Calculated properties

Task: estimate the r2SCAN+rVV10 result for Na3Er2TmTe6 [C2/m].
Answer: electron mass (along b) 0.39 m_e, electron mass (along a) 0.39 m_e and electron mass (normal to the ab plane) 0.64 m_e

Task: estimate the r2SCAN+U result for SrCaCrNbO6 [Pc].
Answer: electron mass (along b) 1.3 m_e, electron mass (along a) 1.3 m_e and electron mass (normal to the ab plane) 2.5 m_e

Task: estimate the r2SCAN+U result for ZnNiMnF6 [P-31c].
Answer: electron mass (in the ab plane) 0.48 m_e and electron mass (along c) 0.51 m_e

Q: What does r2SCAN+rVV10 give for orthorhombic potassium thioantimonate?
A: The electron mass (along b) is 1.0 m_e, the electron mass (along c) is 1.0 m_e and the electron mass (along a) is 1.1 m_e.

Task: estimate the r2SCAN+U result for SrCoF6 [R-3].
Answer: electron mass (in the ab plane) 10 m_e and electron mass (along c) 11 m_e

Task: estimate the r2SCAN meta-GGA result for La3BiO3 [C2/m].
Answer: electron mass (at 2° from the normal to the ab plane) 0.79 m_e, electron mass (at 2° from a) 1.5 m_e and electron mass (along b) 3.0 m_e

Q: What does r2SCAN+rVV10 give for RaGa2Br6 [R3]?
A: The electron mass (in the ab plane) is 1.1 m_e and the electron mass (along c) is 3.0 m_e.

Q: What does r2SCAN meta-GGA give for alpha′H-dicalcium silicate [Pnma]?
A: The electron mass (along a) is 0.44 m_e, the electron mass (along c) is 0.46 m_e and the electron mass (along b) is 0.50 m_e.

Q: What does r2SCAN+rVV10 give for K2AuI [P2_1/m]?
A: The electron mass (along b) is 0.26 m_e, the electron mass (along a) is 0.61 m_e and the electron mass (normal to the ab plane) is 28 m_e.

Q: What does r2SCAN+rVV10 give for TlFeSe2 [C2/m]?
A: The electron mass (at 14° from the normal to the ab plane) is 2.0 m_e, the electron mass (along b) is 2.1 m_e and the electron mass (at 14° from a) is 5.6 m_e.

Q: What does r2SCAN+rVV10 give for C18H12Dy2O14 [P-1]?
A: The electron mass (at 27° from the normal to the bc plane) is 2.5 m_e, the electron mass (at 13° from [101]) is 3.5 m_e and the electron mass (at 17° from the normal to the ac plane) is 7.5 m_e.

Q: What does r2SCAN+rVV10 give for Na3PmTb2Se6 [C2/m]?
A: The electron mass (along a) is 0.44 m_e, the electron mass (along b) is 0.44 m_e and the electron mass (normal to the ab plane) is 0.64 m_e.

Task: estimate the r2SCAN meta-GGA result for LiV3O6(TeO3)2 [P-1].
Answer: electron mass (along c) 1.6 m_e and electron mass (at 4° from a) 5.9 m_e

Q: What does r2SCAN meta-GGA give for Ag3Bi3TiS8 [R-3m]?
A: The electron mass (in the ab plane) is 1.9 m_e and the electron mass (along c) is 2.9 m_e.

Task: estimate the r2SCAN meta-GGA result for Li2AcInS4 [I-42m].
Answer: electron mass (in the ab plane) 0.47 m_e and electron mass (along c) 1.4 m_e

Task: estimate the r2SCAN meta-GGA result for Rb2KRuO4 [C2].
Answer: electron mass (at 12° from a) 7.8 m_e, electron mass (at 12° from the normal to the ab plane) 9.2 m_e and electron mass (along b) 11 m_e

Task: estimate the r2SCAN+rVV10 result for C16H21BrO [P2_1].
Answer: electron mass (along b) 8.3 m_e and electron mass (at 15° from [10−1]) 24 m_e

Q: What does r2SCAN+rVV10 give for BeC4O4·4H2O [Cmcm]?
A: The electron mass (along a) is 0.97 m_e and the electron mass (along b) is 1.5 m_e.

Task: estimate the r2SCAN+rVV10 result for C18H42N4O4 [P-1].
Answer: electron mass (at 2° from a) 1.2 m_e, electron mass (at 12° from the normal to the ac plane) 11 m_e and electron mass (at 5° from the normal to the ab plane) 13 m_e

Task: estimate the r2SCAN+rVV10 result for ordered GeBr1.5Cl0.5 [C2/m].
Answer: electron mass (along b) 0.29 m_e, electron mass (at 16° from the normal to the bc plane) 0.45 m_e and electron mass (at 16° from c) 1.8 m_e

Task: estimate the r2SCAN meta-GGA result for RaC2O4·H2O [C2/m].
Answer: electron mass (at 3° from a) 2.5 m_e, electron mass (along b) 2.5 m_e and electron mass (at 3° from the normal to the ab plane) 3.6 m_e

Task: estimate the r2SCAN+rVV10 result for La3ZnGaSe7 [P63].
Answer: electron mass (in the ab plane) 0.78 m_e and electron mass (along c) 0.52 m_e

Task: estimate the r2SCAN meta-GGA result for strontium yttrium tantalate [I4/m].
Answer: electron mass (in the ab plane) 1.2 m_e and electron mass (along c) 0.56 m_e

Q: What does r2SCAN+U give for La2CoCrO6 [R-3]?
A: The electron mass (in the ab plane) is 1.4 m_e and the electron mass (along c) is 1.6 m_e.

Q: What does r2SCAN+rVV10 give for RbBaTaS4 [Pnma]?
A: The electron mass (along b) is 1.1 m_e, the electron mass (along c) is 3.7 m_e and the electron mass (along a) is 6.7 m_e.

Q: What does r2SCAN meta-GGA give for Dy2CuGe4O12 [P-1]?
A: The electron mass (at 12° from [1−10]) is 4.1 m_e, the electron mass (at 5° from the normal to the ab plane) is 10 m_e and the electron mass (at 11° from [110]) is 32 m_e.

Q: What does r2SCAN meta-GGA give for Lu2Si2O7 [P43212]?
A: The electron mass (in the ab plane) is 0.55 m_e and the electron mass (along c) is 0.42 m_e.

Task: estimate the r2SCAN meta-GGA result for K4BiIn3O8 [R-3m].
Answer: electron mass (in the ab plane) 0.50 m_e and electron mass (along c) 0.64 m_e

Q: What does r2SCAN meta-GGA give for RbLiInF5 [C2/c]?
A: The electron mass (at 2° from c) is 0.61 m_e, the electron mass (at 2° from the normal to the bc plane) is 0.72 m_e and the electron mass (along b) is 0.73 m_e.

Q: What does r2SCAN+rVV10 give for RbFe2Te3 [Cmcm]?
A: The electron mass (along c) is 2.0 m_e, the electron mass (along b) is 2.4 m_e and the electron mass (along a) is 3.2 m_e.

Q: What does r2SCAN+rVV10 give for Rb2BeSiSe4 [Fddd]?
A: The electron mass (along a) is 0.56 m_e, the electron mass (along b) is 1.4 m_e and the electron mass (along c) is 4.1 m_e.

Task: estimate the r2SCAN+rVV10 result for RbGa3Br8 [C2/m].
Answer: electron mass (along b) 0.69 m_e, electron mass (at 13° from [101]) 1.8 m_e and electron mass (at 14° from [10−1]) 11 m_e